Crystal, Space group, Case, Theory, Remark, Result, experiment
HoScOs, Pnma, -, r²SCAN, 4f moments left out, net magnetization 0.0 Bohr magnetons per atom, -
wurtzite zinc monosulfide, P63mc, -, "derived from AMSET without the carriers' screening of phonons (r2SCAN's bands fitted to HSE06's, with spin-orbit coupling), and from the phonons' Boltzmann equation (r2SCAN+rVV10)", -, "dimensionless figure of merit at 600 K, optimized over hole concentration, with the phonon thermal conductivity scaled from 300 K 0.0479", -
Y4AgHg3, I4/mmm, -, GGA-PBEsol, -, incompressibility 75 GPa, -
Mo2TcSe4, P-1, -, r2SCAN+rVV10, -, density 6.72 g/cc; decomposition energy (negative if stable) -4 meV/atom; cohesive energy of the solid 4.86 eV/atom; DOS at the Fermi level 0.21 per eV per atom, -
ZnCo2O4 (zinc cobaltite), Fd-3m, -, r2SCAN+U, -, "Γ_4ph/Γ_total of heat-carrying phonons at 300 K (r2SCAN+U, BTE) 3.6 %; enhancement of lattice thermal conductivity by isotopic purification at 300 K (r2SCAN+U) 4.29 %", -
LaPd2Ga3, P6/mmm, -, "r2SCAN, with independent particles", -, film extinction coefficient at 193 nm 2.16; refractive index n of the film at 193 nm 1.52, -
Hf2MoSi2, P4/mbm, -, r²SCAN, -, calculated Eg 0.0 eV, -
SiPN3, Pmn21, -, r²SCAN, -, V/N 11 Å3/atom, -
Ba4Nb2WO12, R3m, -, "r2SCANh, of the electrons alone, at long wavelengths", -, birefringence Δn 0.121; optical refractive index 2.096, -
GeSe2 (germanium(IV) selenide), P-3m1, -, HSE06+D3, -, V/N 22 Å3/atom, -
Gd3GaO6, Cmc21, -, r²SCAN, without LO-TO splitting, highest-frequency Γ mode without LO–TO splitting 659 cm⁻¹, -
ZnCrF5, P-1, temperature: 300, HSE, -, "relative contribution of four-phonon processes to the scattering of heat-carrying modes at 300 K, from the Boltzmann transport equation with HSE06 24.2 %; cutoff MFP giving half of the total lattice thermal conductivity at 300 K by the BTE with the HSE06 hybrid functional 1.4 nm", -
Hf4C3N, C2/m, -, r²SCAN, -, shear modulus μ 206 GPa; E 487 GPa, -
Ba3Sn5, Cmcm, -, r²SCAN, -, formation energy -0.7 eV/atom, -
BaAgInSn2, I4mm, (110) face, r²SCAN, -, electron work function 3.3 eV, -
CdIn4As4Se, R3m, (11-23) face, r2SCAN+rVV10, -, surface energy σ 0.7 J/m², -
Sr2Ca2Sb2O, I4/mmm, "start: r²SCAN, carriers: holes", "G₀W₀@r2SCAN, with spin-orbit coupling where it matters, averaged at 300 K, over all directions", -, ⟨mh*⟩ (G₀W₀) 0.39 m₀, -
Sb4O5Br2, P21/c, -, rev-vdW-DF2, -, calculated minimum direct band gap 2.80 eV, -
AlGeTe, R-3m, -, DD-r2SCANH with spin-orbit coupling, -, calculated Eg 1.4 eV, -
LiGe3SbTe5, Cm, temperature: 300, "Boltzmann equation in PET-MAD, on a structure that the potential relaxed and DFT didn't", -, average phonon thermal conductivity at 300 K from Boltzmann transport with an ML potential 0.87 W/m·K; lattice thermal conductivity along the most conductive direction at 300 K from the Boltzmann transport equation with a machine-learned potential 1.23 W/m·K; Boltzmann-transport lattice thermal conductivity κl along the poorest-conducting direction at 300 K from a machine-learned force field 0.574 W/m·K; max/min LTC anisotropy at 300 K (MLIP-BTE) 2.14; average lattice thermal conductivity without isotope scattering at 300 K from the Boltzmann transport equation with a machine-learned interatomic potential 0.88 W/m·K; average fractional linewidth Γ/ω at T = 300 K from the phonon BTE with an ML potential 4.68 %, -
HP3-silicon(IV) sulfide, -, -, HSE, -, formation energy -0.7 eV/atom, SiS2 (Ibam): formation enthalpy -250.6 kJ/mol (298 K)
Sc6MgNi2, Immm, "(101) face, no spin", r²SCAN, -, surface energy σ 1.3 J/m², -
Ca3Zn3Te2O12, Ia-3d, -, r2SCANh, -, calculated Eg 4.1 eV, -
ordered Mg0.5Zn0.5Te, P-4m2, -, r²SCAN, -, electronic dielectric permittivity εel (r2SCAN meta-GGA) 6.26, -